{"compound": "tetragonal Al5AgNi4", "space_group": "P4/mmm", "system": "(101) surface, t_film = 11.3 Å", "method": "optB86b-vdW", "density of states within about 0.2 eV of the Fermi level [states/eV per atom]": 0.448}
{"compound": "Sc2PdAg", "space_group": "Fm-3m", "system": "(110) surface, 7.0 Å film", "method": "PBEsol", "density of states within about 0.2 eV of the Fermi level [states/eV per atom]": 0.910}
{"compound": "La3Ni4Ga2", "space_group": "C2/m", "method": "PBEsol", "density of states within about 0.2 eV of the Fermi level [states/eV per atom]": 0.783}
{"compound": "tetragonal ZnCo3", "space_group": "P4/mmm", "system": "(110) surface, t_film = 7.1 Å", "method": "r²SCAN", "density of states within about 0.2 eV of the Fermi level [states/eV per atom]": 0.603, "spin polarisation near the Fermi level [%]": -47.07, "largest spin moment on one atom [μB]": 2.014}
{"compound": "orthorhombic ordered Hf0.5Ti0.5Si2", "space_group": "Pmma", "system": "(100) surface, t_film = 9.0 Å", "method": "PBEsol", "density of states within about 0.2 eV of the Fermi level [states/eV per atom]": 0.363}
{"compound": "Heusler SnCuRh2", "method": "HSE06", "density of states within about 0.2 eV of the Fermi level [states/eV per atom]": 0.297, "mean Fermi velocity [10⁵ m/s]": 7.028}
{"compound": "cubic ZnNiCoTi", "space_group": "F-43m", "system": "(110) surface, t_film = 8.1 Å", "method": "HSE06", "density of states within about 0.2 eV of the Fermi level [states/eV per atom]": 0.450}
{"compound": "monoclinic SnZn2Au8", "space_group": "C2/m", "system": "(001) surface, t_film = 12.8 Å", "method": "r²SCAN", "remark": "doubtful", "density of states within about 0.2 eV of the Fermi level [states/eV per atom]": 0.253}
{"compound": "WFe5Si4", "system": "(110) film, film thickness ~8 Å, plane indexed on the ordered lattice", "method": "BEEF-vdW", "density of states within about 0.2 eV of the Fermi level [states/eV per atom]": 0.765}
{"compound": "RuV2", "system": "(0001) film, ≈13-Å-thick layer, film plane {111} in the underlying cubic frame, outermost V exchanged for Ta", "method": "vdW-DF3-opt2", "density of states within about 0.2 eV of the Fermi level [states/eV per atom]": 0.809}
{"compound": "monoclinic BiMoTi4", "space_group": "C2/m", "system": "(010) surface, t_film = 6.8 Å", "method": "r²SCAN+SOC", "density of states within about 0.2 eV of the Fermi level [states/eV per atom]": 1.117}
{"compound": "hexagonal TiPo", "space_group": "P63/mmc", "system": "(10-10) surface, t_film = 12.9 Å", "method": "rev-vdW-DF2", "density of states within about 0.2 eV of the Fermi level [states/eV per atom]": 1.102}
{"compound": "Ba2Cu3Se2O2", "space_group": "I4/mmm", "method": "PBEsol", "density of states within about 0.2 eV of the Fermi level [states/eV per atom]": 0.243, "shear modulus (Hill average) [GPa]": 38.61, "Young's modulus (Hill average) [GPa]": 98.08, "elastic constant C11 [GPa]": 144.6, "elastic constant C12 [GPa]": 55.85, "elastic constant C13 [GPa]": 43.58}
{"compound": "monoclinic Nb2NiS6", "space_group": "C2/m", "system": "sheet, 1L nanosheet", "method": "LDA", "density of states within about 0.2 eV of the Fermi level [states/eV per atom]": 0.204}
{"compound": "tetragonal AuPtW", "space_group": "P4/nmm", "system": "(100) surface, t_film = 5.5 Å", "method": "BLYP", "density of states within about 0.2 eV of the Fermi level [states/eV per atom]": 0.635}
{"compound": "hexagonal Sn2Pt4YCa", "space_group": "P-6m2", "system": "(11-20) surface, t_film = 9.0 Å", "method": "HISS", "remark": "doubtful", "density of states within about 0.2 eV of the Fermi level [states/eV per atom]": 0.346}